First-principles data

## F interstitial in low-density amorphous InGaZnO4 (5.24 g/cm³), charge -1, as a fluoride ion, with F bonded to Zn at 1.96 Å, In at 2.17 Å
r2SCAN meta-GGA results
remark: a learned potential made the glass
wavenumber of the highest harmonic normal mode of the defect in a frozen host: 376 1/cm
Bader charge of that F: -0.79 e

## interstitial Cl in amorphous In-Ga-Zn oxide (In:Ga:Zn = 4:1:1), charge -1, as a chloride ion, with Cl bonded to Zn at 2.53 Å, In at 2.68 Å, In at 2.71 Å, In at 2.93 Å
r2SCAN meta-GGA results
remark: a learned potential made the glass
wavenumber of the highest harmonic normal mode of the defect in a frozen host: 245 1/cm
Bader charge of that Cl: -0.70 e

## single water molecule incorporated molecularly or as two hydroxyl groups in amorphous indium gallium zinc oxide (In:Ga:Zn = 2:3:1), charge 0, as two hydroxyls, with O bonded to Ga at 2.08 Å, In at 2.20 Å, In at 2.36 Å, and O bonded to In at 2.11 Å, In at 2.22 Å
r2SCAN meta-GGA results
remark: a learned potential made the glass
wavenumber of the highest harmonic normal mode of the defect in a frozen host: 3439 1/cm
average Bader effective charge of the O in question: -1.27 e

## interstitial F in amorphous In-Ga-Zn oxide (In:Ga:Zn = 10:1:1), charge -1, as a fluoride ion, with F bonded to In at 2.16 Å, In at 2.33 Å, In at 2.52 Å
r2SCAN meta-GGA results
remark: a learned potential made the glass
wavenumber of the highest harmonic normal mode of the defect in a frozen host: 348 1/cm
Bader charge of that F: -0.80 e

## amorphous indium zinc oxide (1:1 In:Zn) with one O replaced by Cl, charge +1, as a chloride ion, with Cl bonded to Zn at 2.33 Å, In at 2.50 Å, In at 2.58 Å
r2SCAN meta-GGA results
remark: a learned potential made the glass
wavenumber of the highest harmonic normal mode of the defect in a frozen host: 316 1/cm
Bader charge of that Cl: -0.65 e

## amorphous gallium zinc oxide (1:1 Ga:Zn) with one O replaced by N, charge -1, as a nitride ion, with N bonded to Ga at 1.86 Å, Zn at 1.89 Å, Zn at 1.90 Å, Zn at 1.94 Å
r2SCAN meta-GGA results
remark: a learned potential made the glass
wavenumber of the highest harmonic normal mode of the defect in a frozen host: 701 1/cm
Bader charge of that N: -1.55 e

## substitutional F at the O site in a-InGaZnO with In:Ga:Zn = 2:2:1, charge -1, as a fluoride ion, with two electrons trapped near it, with F bonded to In at 2.10 Å, In at 2.24 Å
r2SCAN meta-GGA results
remark: a learned potential made the glass; in a larger cell the conduction band may take its electrons
wavenumber of the highest harmonic normal mode of the defect in a frozen host: 403 1/cm
Bader charge of that F: -0.79 e

## amorphous indium gallium zinc oxide (In:Ga:Zn = 3:1:1 in atomic ratio) with interstitial fluorine, charge -1, as a fluoride ion, with F bonded to In at 2.20 Å, In at 2.23 Å, Zn at 2.25 Å
r2SCAN meta-GGA results
remark: a learned potential made the glass
wavenumber of the highest harmonic normal mode of the defect in a frozen host: 356 1/cm
Bader charge of that F: -0.81 e